Computed values

When polar orthorhombic (Pca21) ZrO2 with In on 6.25% of the cation sites and compensating vacancies on 1.56% of the O sites ((001) film at +2% biaxial strain, one quasi-random Zr30In2O63 cell, single domain, axis 1 the long one and 3 along the polarization as counted from fluorite) is calculated with DFT-PBEsol (remark: not checked against measurements), the piezoelectric strain coefficient d33,f of a clamped thin film, normal to the film plane is -5.71 pm/V.